Task: estimate the r2SCAN+rVV10 result for rhombohedral Hg3(BO3)2 in R-3c, #167.
Answer: shear modulus 20 GPa and Young's modulus 52 GPa

Q: What does GGA-PBE give for CrVO4-type TlPO4?
A: The shear modulus is 31 GPa and the Young's modulus is 80 GPa.

Task: estimate the GGA-PBE result for SrBe3O4 in P-62c.
Answer: shear modulus 78 GPa and Young's modulus 196 GPa

Task: estimate the r²SCAN result for orthorhombic WReB2 in Amm2, #38 (no spin).
Answer: shear modulus 156 GPa and Young's modulus 410 GPa

Q: What does r²SCAN give for cubic Li2AuSb in F-43m, #216?
A: The shear modulus is 25 GPa and the Young's modulus is 67 GPa.

Q: What does GGA-PBE give for tetragonal V3Cr2C2H4 in I4/mmm, #139 (no spin)?
A: The shear modulus is 126 GPa and the Young's modulus is 320 GPa.

Q: What does r²SCAN give for Li4B3N3Se2 in R32?
A: The shear modulus is 49 GPa and the Young's modulus is 113 GPa.

Task: estimate the r²SCAN result for hexagonal UCo3B2 in P6/mmm, #191.
Answer: shear modulus 135 GPa and Young's modulus 342 GPa